Simulation summary

Ag2MnO4Zn (P2/m) by r2SCAN+U -> Zn-site Vzz 6.11 ×10²¹ V/m², quadrupole asymmetry parameter for zinc 0.16, magnitude of the Zn quadrupole coupling constant 18.0 MHz, position of the highest-frequency peak in the zinc NQR spectrum 5.38 MHz, Mn-site Vzz -4.57 ×10²¹ V/m², quadrupole asymmetry parameter for manganese 0.75
FeLa2O5 (Pnma) by r2SCAN+U -> free-carrier plasma frequency 0.44 eV, √⟨v_F²⟩ 1.15 ×10⁵ m/s, ρλ 347 ×10⁻¹⁶ Ω m², lowest free-carrier plasma energy 0.16 eV, maximum Drude plasma frequency 0.61 eV, product of resistivity and electron mean free path along the most favourable axis 215 ×10⁻¹⁶ Ω m²
AsP2Sb (Cm) by r2SCAN+rVV10 -> elastic shear modulus 20.6 GPa, tensile modulus 50.4 GPa, Poisson's ratio ν 0.22, ρ 4.61 g/cm3, K 23.6 GPa, elastic anisotropy (universal index) 4.0
BaPdRhSi2 (I-4m2) by r²SCAN -> hyperbolic bandwidth 0.00 eV, absorptive part ε2 of the interband dielectric function averaged from 800 to 2500 nm 19
Cl6K2TlV (P-1) by r2SCAN+U+rVV10 -> magnitude of ms(V) with SOC 1.75 μB
Am3Mg2O14Sb3 (R-3m) by r²SCAN -> effective density of states in the valence band at 300 K 1.8e+20 cm⁻³, splitting between the top valence band and the next same-spin band 0.00 eV, separation of the valence-band edges of the two spin channels 2.81 eV
Sn(CH3)2(SCN)2 (Pmmn) by r2SCAN+rVV10 -> average QTAIM atomic volume of Sn 15.3 Å^3, average QTAIM atomic volume of C 11.9 Å^3, average QTAIM atomic volume of N 19.6 Å^3, average QTAIM atomic volume of H 6.5 Å^3, average QTAIM atomic volume of S 30.2 Å^3
Rb2MoOF5 (I4mm) by r2SCAN+U -> average QTAIM atomic volume of Rb 25.8 Å^3, average QTAIM atomic volume of Mo 9.2 Å^3, average QTAIM atomic volume of O 17.6 Å^3, average QTAIM atomic volume of F 16.6 Å^3
InSe3V (P2_1/m) by r²SCAN -> bulk elastic modulus 22 GPa
Au5Hf3 (P4/mmm) by r²SCAN -> theoretical bandgap energy 0.00 eV
C6H6Br3N (P2_1/m) by r2SCAN+rVV10 -> N-site Vzz 2.44 ×10²¹ V/m², quadrupole asymmetry parameter for nitrogen 0.62, magnitude of the N quadrupole coupling constant 1.21 MHz, position of the highest-frequency peak in the nitrogen NQR spectrum 1.09 MHz
BaGeO6Te (P312) by r²SCAN -> energy above the convex hull 0.0 meV per atom, cohesive energy 4.76 eV atom⁻¹, ρ 5.44 g/cm3, E_form (SOC) -1.952 eV atom⁻¹
CuMg2O8Ta2 (C2/c) by r2SCAN+U -> absolute difference between majority- and minority-spin VBM energies 0.21 eV, energy of the other spin channel's band edge above the conduction band minimum 2.38 eV
ZrNb4Mo5 (P4/mmm) by r²SCAN -> reflectance at 450 nm 55 %, reflectance at 550 nm 55 %, reflectance at 633 nm 58 %, reflectance at 650 nm 59 %
Mg3Pd2Zn3 (Cmcm) by r²SCAN -> optical dielectric constant (real part, 633 nm) -16, imaginary part of the dielectric constant at a wavelength of 633 nm 9.5
F2MnTe (R-3m) by r2SCAN+U+rVV10 -> net magnetization 1.25 μB per atom
C3H14FGe2InN2O7 (P-1) by r2SCAN+rVV10 -> ΔEf -0.93 eV atom⁻¹
CCsN3O6 (P2_1/c) by HSE06 -> theoretical bandgap energy 3.62 eV
Cu3Pd3Ti2 (R32) by r²SCAN -> L* 76, a* value 8, CIELAB b* -1, chroma in the CIE L*a*b* colour space 8
BaAgSbSe3 (C2/c) by HSE06 -> theoretical bandgap energy 1.73 eV
C12H32Cl2MgN4O6 (P-1) by r2SCAN+rVV10 shifted to the HSE06 gap -> static index of refraction (electronic only) 1.58, electronic part of the relative permittivity (εel) 2.50, n(589 nm) 1.60, birefringence in the long-wavelength limit 0.112, refractive-index anisotropy at 589 nm 0.121, Abbe number 48
CuMn5Te8 (F-43m) by r2SCAN+rVV10 -> Cu 3d orbital occupancy per atom 9.8, Cu 3d-band center vs. EF (occupied states) -2.63 eV, Mn 3d orbital occupancy per atom 5.4, Mn 3d-band center vs. EF (occupied states) -3.66 eV, Te 5s orbital occupancy per atom 1.9, Te 5s-band center vs. EF (occupied states) -11.42 eV
Au2La3O (C2/c) by r²SCAN -> hyperbolic bandwidth 0.00 eV, absorptive part ε2 of the interband dielectric function averaged from 800 to 2500 nm 34
K2Be(SeO4)2·2H2O (P2_1/c) by r²SCAN -> elastic stiffness constant C11 43.4 GPa, elastic stiffness constant C12 21.5 GPa, elastic stiffness constant C13 8.5 GPa, elastic stiffness constant C22 52.6 GPa, elastic stiffness constant C23 12.0 GPa, elastic stiffness constant C33 58.6 GPa
AsO8RbV2 (P-3) by r2SCAN shifted to the HSE06 gap -> direct absorption onset at α = 1 μm⁻¹ 4.30 eV, theoretical E_onset − Eg 0.09 eV, direct absorption onset at α = 10 μm⁻¹ 4.98 eV, direct absorption coefficient at 589 nm 0.00 per μm, theoretical maximum power conversion efficiency of a 0.5 μm thick solar cell from direct absorption 0.0 %
SrRhCuSi2 (I-4m2) by r²SCAN -> Fermi-level density of states 0.55 per eV per atom
AmAu3Pd2 (P6/mmm) by r²SCAN -> Am 6d orbital occupancy per atom 1.7, Am 6d-band center vs. EF (occupied states) -3.49 eV, Am 5f orbital occupancy per atom 6.8, Am 5f-band center vs. EF (occupied states) -0.35 eV, Pd 4d orbital occupancy per atom 9.4, Pd 4d-band center vs. EF (occupied states) -2.37 eV
O5Te2Zn (Pbcn) by r2SCAN shifted to the HSE06 gap -> static index of refraction (electronic only) 2.13, electronic part of the relative permittivity (εel) 4.52, n(589 nm) 2.21, birefringence in the long-wavelength limit 0.063, refractive-index anisotropy at 589 nm 0.078, Abbe number 19
AsSe5 (Cm) by r2SCAN+rVV10 -> Fermi-level density of states 0.23 per eV per atom
PaI3Br (C2/m) by r2SCAN+rVV10 -> ⟨q_Bader⟩(Pa) 2.15 e, ⟨q_Bader⟩(I) -0.51 e, ⟨q_Bader⟩(Br) -0.61 e
MgNi4O8 (R-3m) by r2SCAN+U -> basal-plane hole effective mass 6.5 m₀
LiNa3Pu2Te6 (C2/m) by r2SCAN+rVV10 -> net magnetization 0.00 μB per atom